Crystal  Space group  System  Method  Remark  Calculated electronic band gap [eV]
LiY2RuO6  C2/m  at 10 GPa  WC  -  0.00
Bi2Mo2O7  Fd-3m  -  PBEsol  -  0.00
Ni2Te  P6_3/mmc  -  HSE06  -  0.00
KHfCl3  P63/mmc  -  SCAN  -  0.00
Pb3Be3S2Se4  Cm  -  PBEsol  -  0.87
K2Na2PoSe  P4/nmm  -  r²SCAN  -  1.90
Ga8P4As3Sb  P3m1  -1% [11-20] uniaxial strain  HSE06  -  0.37
Ta6FeBi2  P-62m  -  PBEsol  -  0.00
IrPd  I41/amd  -  PBEsol+DMFT  -  0.00
V2WSiGe5  P1  under uniaxial strain of -3.6% in the [010] direction, other dimensions fixed  HSE06  -  0.00
Y8Pd  P-62m  ε_biax = -2.4% in the (0001) plane  HSE06  -  0.00
YScGa2N4  I-4m2  -  LMBJ  -  2.48
Ni2CoGaO6  R3  ε_biax = +2% in the (0001) plane  PBEsol  doubtful: the gap is so narrow that the bands may be crossed or inverted  0.10
PtNi3Se6  R3  -  r2SCAN+rVV10  -  0.00
SrFeCr2O8  P-3m1  +1% [11-20] uniaxial strain  r²SCAN  -  0.00
LiBrF6  R-3m  -  PBEsol  -  3.68
K2TeO4  I4/mmm  in the Rb2TeO4 lattice  HSE06  -  2.56
BaTi2InO6  Cm  in the BaTi2AlO6 lattice  MS-PBEl  -  0.20
Ba2Cu2Cd2Te5  P1  at 1 GPa  r²SCAN  -  0.97
Cu2CdSnTe4  I-42m  ε_biax = -1.2% in the (110) plane  HSE06  -  0.61
Rb2Ag2HfTe4  C2/m  ε_biax = -1% in the (001) plane  HSE06  -  0.41
CsAg2CdF5  Immm  -  LDA (VWN)  -  1.03
Mo2CoPt2CuAl2  P-4m2  in the Ti2CoPt2CuAl2 lattice  r²SCAN  -  0.00
Ba2FePbC6  P4/mmm  -  PBEsol  -  0.00